Cs6Ag3AuI2 (space group #107)
functional: r2SCAN
remark: doubtful
mean clamped-ion dielectric constant: 5.139
mean long-wavelength refractive index: 2.267

Sr2YLuAg2Se6 (space group #8)
functional: r2SCAN
remark: doubtful
mean clamped-ion dielectric constant: 6.750
mean long-wavelength refractive index: 2.598

Ruddlesden-Popper Ba2ZrO4, -4.5% biaxial strain parallel to (001), zero out-of-plane strain
functional: EV93
mean clamped-ion dielectric constant: 4.436
mean long-wavelength refractive index: 2.106
birefringence Δn (ne − no): 0.015

BeLiVO4 (space group I-4), +2.25% biaxial strain in the (100) plane, other dimensions held
functional: r²SCAN+D3(BJ)-ATM
mean clamped-ion dielectric constant: 3.282
mean long-wavelength refractive index: 1.812

Ba3In2O6 (space group #139), +2% biaxial strain parallel to (110), zero out-of-plane strain
functional: r²SCAN+D3(BJ)-ATM
mean clamped-ion dielectric constant: 4.255
mean long-wavelength refractive index: 2.063

Lu2NSeF (space group C2/m)
functional: r2SCAN
mean clamped-ion dielectric constant: 5.769
mean long-wavelength refractive index: 2.402

ordered LiGe0.5Si0.5S2 (space group #42)
functional: SOGGA
mean clamped-ion dielectric constant: 6.842
mean long-wavelength refractive index: 2.616

CsYTlInI6 (space group #146)
functional: r2SCAN
mean clamped-ion dielectric constant: 3.927
mean long-wavelength refractive index: 1.982

ordered KBr0.5Cl0.5 (space group #187)
functional: r²SCAN+D4
mean clamped-ion dielectric constant: 2.044
mean long-wavelength refractive index: 1.430
birefringence Δn (ne − no): 0.032

NaH3N3C3O3Cl (space group R3m), -2.25% biaxial strain in the (0001) plane, other dimensions held
functional: HLE16
mean clamped-ion dielectric constant: 2.135
mean long-wavelength refractive index: 1.461
birefringence Δn (ne − no): -0.246

BaWSe4 (space group #141)
functional: PBEsol
remark: doubtful
mean clamped-ion dielectric constant: 5.957
mean long-wavelength refractive index: 2.441

Ag3VS3Se (space group #160)
functional: PBEsol
remark: doubtful
mean clamped-ion dielectric constant: 6.455
directionally averaged lattice thermal conductivity κL at room temperature: 2.916 W m⁻¹ K⁻¹
lattice contribution to the thermal conductivity normal to the c axis at room temperature: 2.888 W m⁻¹ K⁻¹
phonon thermal conductivity along the c-axis at room temperature: 2.972 W m⁻¹ K⁻¹
isotropic average of the lattice thermal conductivity tensor at room temperature in the absence of isotopic disorder: 2.922 W m⁻¹ K⁻¹
mean long-wavelength refractive index: 2.541

CsMg2Cd2As3 (space group #99)
functional: AK13
mean clamped-ion dielectric constant: 7.028
mean long-wavelength refractive index: 2.651

MgZn2In2O6 (space group #160)
functional: PBEsol
remark: doubtful
mean clamped-ion dielectric constant: 4.967
mean long-wavelength refractive index: 2.229

Cs2SrCdCl6 (space group #225), +1.6% biaxial strain parallel to (110), zero out-of-plane strain
functional: r2SCAN
mean clamped-ion dielectric constant: 2.687
mean long-wavelength refractive index: 1.639

SrPb4S5 (space group #71)
functional: r2SCAN
mean clamped-ion dielectric constant: 10.62
mean long-wavelength refractive index: 3.258

Mg3HfZrTiN6 (space group #5)
functional: PBEsol
mean clamped-ion dielectric constant: 9.605
mean long-wavelength refractive index: 3.099

Rb2CdFCl3 (space group #71)
functional: r²SCAN+D3(BJ)
mean clamped-ion dielectric constant: 2.597
mean long-wavelength refractive index: 1.611

CsBrF2 (space group #194)
functional: LDA
mean clamped-ion dielectric constant: 2.364
mean long-wavelength refractive index: 1.538
birefringence Δn (ne − no): 0.174

Sr4Y3Sc5O16 (space group #6)
functional: PBEsol
mean clamped-ion dielectric constant: 4.454
mean long-wavelength refractive index: 2.110

Sn4O2F2IBr (space group Cmm2)
functional: SG4
mean clamped-ion dielectric constant: 6.059
mean long-wavelength refractive index: 2.462

CuScS2 (space group #122)
functional: r²SCAN+D3(BJ)-ATM
mean clamped-ion dielectric constant: 7.553
mean long-wavelength refractive index: 2.748

Mg3GeSe4 (space group #121), in the unit cell of Mg3SnSe4
functional: LDA
mean clamped-ion dielectric constant: 6.133
mean long-wavelength refractive index: 2.476
birefringence Δn (ne − no): -0.075

K3VSe4 (space group I-43m)
functional: PBEsol
remark: doubtful
mean clamped-ion dielectric constant: 5.323
mean long-wavelength refractive index: 2.307

Lu3Y2GaN6 (space group #187), in the unit cell of Sc3Y2GaN6
functional: PBEsol
remark: doubtful
mean clamped-ion dielectric constant: 7.692
mean long-wavelength refractive index: 2.773

BeCu2Br2Cl2 (space group #42)
functional: r²SCAN+D4
mean clamped-ion dielectric constant: 3.733
mean long-wavelength refractive index: 1.932

RbGaAsH (space group #156)
functional: PBEsol
remark: doubtful
mean clamped-ion dielectric constant: 8.575
mean long-wavelength refractive index: 2.928

ordered K0.5Rb1.5PdH2 (space group #38)
functional: r2SCAN
mean clamped-ion dielectric constant: 4.624
mean long-wavelength refractive index: 2.150

B6As3PSb2 (space group #1)
functional: r²SCAN+D3(BJ)-ATM
mean clamped-ion dielectric constant: 9.961
mean long-wavelength refractive index: 3.156

Cs2TaOCl5 (space group #107)
functional: PBEsol
mean clamped-ion dielectric constant: 2.981
mean long-wavelength refractive index: 1.726
birefringence Δn (ne − no): -0.057

CsScS2 (space group #15)
functional: PBEsol
mean clamped-ion dielectric constant: 3.707
mean long-wavelength refractive index: 1.925

LiBrF4 (space group #82)
functional: PBEsol
mean clamped-ion dielectric constant: 2.244
mean long-wavelength refractive index: 1.498
birefringence Δn (ne − no): -0.259